DFT results

Calculations on BaV(PO₄)₂ (space group P1̄) with r2SCAN+U yield an electrons per atom (filled shells, Ba 5p) of 6.0, a band centre from the valence band top (filled shells, Ba 5p) of -11.15 eV, an electrons per atom (filled shells, V 3d) of 2.9, a band centre from the valence band top (filled shells, V 3d) of -3.80 eV, an electrons per atom (filled shells, P 3p) of 1.0 and a band centre from the valence band top (filled shells, P 3p) of -5.92 eV.
Calculations on YRh₂Sb (space group P2₁/m) with r2SCAN yield an electrons per atom (filled shells, Sb 5p) of 3.4 and a band centre from the Fermi level (filled shells, Sb 5p) of -4.28 eV.
With r2SCAN+rVV10, we obtain for Rb₃UNp₂S₆ (space group C2/m) an electrons per atom (filled shells, Rb 4p) of 6.0, a band centre from the valence band top (filled shells, Rb 4p) of -12.33 eV, an electrons per atom (filled shells, U 6d) of 2.0, an electrons per atom (filled shells, U 5f) of 3.1, a band centre from the valence band top (filled shells, U 5f) of -0.45 eV and an electrons per atom (filled shells, Np 6d) of 1.9.
With r2SCAN, we obtain for Ni3Ge2S2 (space group R-3m) an electrons per atom (filled shells, S 3p) of 4.5 and a band centre from the Fermi level (filled shells, S 3p) of -4.69 eV.
Calculations on MgTiAu₂ (space group Pmmm) with r2SCAN yield an electrons per atom (filled shells, Ti 3d) of 2.9, a band centre from the Fermi level (filled shells, Ti 3d) of -1.84 eV, an electrons per atom (filled shells, Au 5d) of 9.7 and a band centre from the Fermi level (filled shells, Au 5d) of -5.18 eV.
Calculations on Fe2(O2)F5 (space group Imma) with r2SCAN+U yield an electrons per atom (filled shells, Fe 3d) of 5.7, a band centre from the valence band top (filled shells, Fe 3d) of -6.62 eV, an electrons per atom (filled shells, O 2p) of 3.9, a band centre from the valence band top (filled shells, O 2p) of -6.02 eV, an electrons per atom (filled shells, F 2p) of 5.7 and a band centre from the valence band top (filled shells, F 2p) of -5.15 eV.
With r2SCAN+rVV10, we obtain for CsBaVS4 (space group Pnma) an electrons per atom (filled shells, Cs 5p) of 6.0, a band centre from the valence band top (filled shells, Cs 5p) of -7.48 eV, an electrons per atom (filled shells, Ba 5p) of 6.0, a band centre from the valence band top (filled shells, Ba 5p) of -12.10 eV, an electrons per atom (filled shells, V 3d) of 3.8 and a band centre from the valence band top (filled shells, V 3d) of -2.44 eV.
Calculations on NaBiCd2O4 (space group I-4m2) with r2SCAN yield an electrons per atom (filled shells, O 2p) of 5.2 and a band centre from the valence band top (filled shells, O 2p) of -3.35 eV.
With r2SCAN, we obtain for LaGdCu₂O₂Te₂ (space group P4mm) an electrons per atom (filled shells, Te 5s) of 1.7, a band centre from the valence band top (filled shells, Te 5s) of -11.86 eV, an electrons per atom (filled shells, Te 5p) of 4.8 and a band centre from the valence band top (filled shells, Te 5p) of -3.39 eV.
Calculations on ZrPtCuIn (space group F4̄3m) with r2SCAN yield an electrons per atom (filled shells, In 5s) of 1.2, a band centre from the Fermi level (filled shells, In 5s) of -6.66 eV, an electrons per atom (filled shells, In 5p) of 2.6 and a band centre from the Fermi level (filled shells, In 5p) of -3.34 eV.
With r2SCAN+rVV10, we obtain for BaAu2As4 (space group Fddd) an electrons per atom (filled shells, Ba 5p) of 6.0, a band centre from the valence band top (filled shells, Ba 5p) of -14.10 eV, an electrons per atom (filled shells, Au 5d) of 9.7, a band centre from the valence band top (filled shells, Au 5d) of -4.50 eV, an electrons per atom (filled shells, As 4s) of 1.7 and a band centre from the valence band top (filled shells, As 4s) of -10.82 eV.
With r2SCAN, we obtain for Sr₄TlSn₃ (space group Pmm2) an electrons per atom (filled shells, Sn 5p) of 3.6 and a band centre from the Fermi level (filled shells, Sn 5p) of -1.85 eV.
Calculations on Zn₂GaV₃O₈ (space group R3̄) with r2SCAN+U yield an electrons per atom (filled shells, V 3d) of 3.1, a band centre from the valence band top (filled shells, V 3d) of -2.25 eV, an electrons per atom (filled shells, O 2p) of 5.1 and a band centre from the valence band top (filled shells, O 2p) of -4.36 eV.
With r2SCAN+rVV10, we obtain for Ag₂Ge₃Te₄ (space group C2/m) an electrons per atom (filled shells, Ag 4d) of 9.9, a band centre from the valence band top (filled shells, Ag 4d) of -4.57 eV, an electrons per atom (filled shells, Ge 4s) of 1.9, a band centre from the valence band top (filled shells, Ge 4s) of -7.37 eV, an electrons per atom (filled shells, Ge 4p) of 2.1 and an electrons per atom (filled shells, Te 5s) of 1.8.
Calculations on C₂₀H₂₀N₂NiO₁₀ (space group P1̄) with r2SCAN+rVV10 yield an electrons per atom (filled shells, C 2p) of 2.6, a band centre from the valence band top (filled shells, C 2p) of -5.05 eV, an electrons per atom (filled shells, O 2p) of 4.8 and a band centre from the valence band top (filled shells, O 2p) of -4.17 eV.
Calculations on EuZnGeS₄ (space group Fddd) with r2SCAN yield an electrons per atom (filled shells, Eu 5d) of 1.3, an electrons per atom (filled shells, Eu 4f) of 6.8, a band centre from the Fermi level (filled shells, Eu 4f) of -0.21 eV, an electrons per atom (filled shells, Zn 3d) of 10, a band centre from the Fermi level (filled shells, Zn 3d) of -7.42 eV and an electrons per atom (filled shells, Ge 4s) of 1.2.